Calculations on InGaSeTe (P-6m2) (+3.6% [11-20] uniaxial strain) with SevenNet-0+D3(BJ) (machine-learned potential) yield a volume of 30 Å3/atom.

With r²SCAN, we obtain for InGaAs2 (Aem2) (-0.5% [001] uniaxial strain) a volume of 25 Å3/atom.

With r2SCAN+rVV10, we obtain for Co3Sn3Si (Cm) (remark: doubtful: it includes the strain energy of another functional's geometry) a heat of formation of 0.0 eV/atom.

Calculations on an atomically thin sheet of Ti2Te3S with GGA-PBEsol yield an a-axis length of 3.403 Å, a b lattice parameter of 6.272 Å, a mean nearest-neighbour (NN) spacing of 2.573 Å, a vertical height h between the lowest and highest atoms of 3.800 Å, a shortest S–X distance (X in the first shell) of 2.372 Å and a longest center-to-vertex distance in the S coordination polyhedron of 2.382 Å.

With r²SCAN, we obtain for Mg6SeTe5 (Cmmm) (biaxial ε∥ = +0.8%, (001) plane) an a-axis length of 5.919 Å, a b lattice parameter of 17.79 Å, a unit-cell edge length c of 5.845 Å, a ρ_calc of 4.656 g/cm3, a mean nearest-neighbour (NN) spacing of 2.869 Å and a shortest Te–X distance (X in the first shell) of 2.923 Å.

Calculations on Zr3Mo2AlN6 (P3m1) (+3% [0001] uniaxial strain) with r2SCAN+SOC yield an electronic DOS in a window of about ±0.4 eV centered on the Fermi energy of 0.328 states/eV per atom.

With HSE06@PBE, we obtain for RbCa4AsO3 (P-6m2) (-0.8% [0001] uniaxial strain) a calculated smallest direct gap of 2.396 eV.

With GGA-PBE, we obtain for Ga2InP2Sb (P3m1) (remark: without LO-TO splitting) a highest-frequency Γ mode without LO–TO splitting of 338 cm^-1.